DD-RSH-CAM run on K2Pb(SO4)2 [R-3m], Bi on Pb's site finished: (+/0) level relative to the valence band maximum = 5.27 eV, (+/0) level's depth below the conduction band minimum = 2.84 eV, (0/-) level relative to the valence band maximum = 5.79 eV, (0/-) level's depth below the conduction band minimum = 2.32 eV
r2SCAN+rVV10 run on InGeSe [R-3m, rhombohedral] finished: exfoliation energy = 15.7 meV/Å², exfoliation energy per atom = 37 meV atom⁻¹, ionization potential (IP) of the isolated layer = 5.73 eV, E_vac − E_CBM (monolayer) = 4.53 eV, overall nucleus-to-nucleus thickness of the 2D sheet = 8.58 angstrom
DFT (r2SCAN) run on ErCo2B2 [I4/mmm], (101) surface, ending in half a plane of Er over Co finished: specific surface energy = 3.0 J m-2
r2SCAN+rVV10 run on AgInAl4Se8 [C2], (100) surface, ending in Se over AlSe and AgInAl2Se4, from the bulk band edges finished: IP = 6.1 eV